{"compound": "Sb8Se9S3", "space_group": "P-1", "method": "r²SCAN+rVV10", "formation energy from the elements [eV atom⁻¹]": -0.29}
{"compound": "Ti3C2P (11-20) surface", "space_group": "P63/mmc", "method": "DFT-r2SCAN", "remark": "on (11−20), next to Ti", "E_a(H2* dissociation, r2SCAN) [eV]": 0.06, "r2SCAN TS energy for H2 dissociation relative to the gas-phase molecule and clean surface [eV]": -0.29}
{"compound": "half-Heusler yttrium palladium bismuthide", "method": "r²SCAN+rVV10", "B_0 [GPa]": 90}
{"compound": "vanadium dioxide(M1)", "method": "r²SCAN+U+rVV10", "remark": "the magnetic order is undecided", "maximum local magnetic moment [Bohr magnetons]": 0.82, "volume magnetization μ_0M [T]": 0.40, "energy of the lowest non-ferromagnetic order relative to the ferromagnetic state [meV per magnetic atom]": 0.3}
{"compound": "rocksaline MoMgN2 (0001) surface", "method": "DFT-PBEsol", "valence band maximum below the vacuum level [eV]": 3.47}
{"compound": "SrPb7Zr4Ti4O24", "space_group": "Fmm2", "system": "(110) surface", "method": "DFT-r2SCAN", "surface formation energy [J/m²]": 1.18}
{"compound": "Ni27Si36C", "space_group": "Cm", "system": "spin polarisation off", "method": "DFT-r2SCAN", "atomic volume [Å³ per atom]": 12.7}
{"compound": "Ti4O5", "space_group": "I4/m", "method": "DFT-PBEsol", "formation energy from the elements [eV atom⁻¹]": -2.84}
{"compound": "B2 uranium antimonide (211) surface", "method": "DFT-r2SCAN", "workfunction [eV]": 3.83}
{"compound": "SrPb3S4", "space_group": "R-3m", "method": "an optimally tuned hybrid with spin-orbit coupling", "calculated bandgap energy [eV]": 0.98}
{"compound": "monocelsian (barium aluminosilicate)", "method": "DFT-r2SCAN", "magnetic moment [μB per atom]": 0.00}
{"compound": "Mo8Eu4RbCs3O32", "space_group": "C2", "method": "DFT-r2SCAN", "remark": "the magnetic order is undecided", "magnetic moment [μB per atom]": 0.50}